{"formula": "fluorine-terminated silicon (110) with one Si-F bond per top-layer atom", "case": "etch step (*Si)(*SiF)SiF2 + F2(g) → (*Si)SiF3 + *SiF2 (F2 breaking the Si-Si chain bond; once the site has reacted with 1 F2), 1.25 nm² cell", "xc": "r2SCAN+rVV10", "outward dipole moment of the cell at the TS relative to the unreacted surface [e Å]": -0.04}
{"formula": "germanium (100) surface in the 2×1 reconstruction with one fluorine atom at each end of every dimer", "case": "etch step (*Ge)2GeF2 + H(g) → (*Ge)GeHF2 + *Ge• (H• breaking the Ge-Ge back bond; once the site has reacted with 1 F2), 1.28 nm² cell", "xc": "r2SCAN+rVV10", "Δμ_z per cell (surface with adsorbed products − initial surface, z pointing out of the surface) [e Å]": 0.29}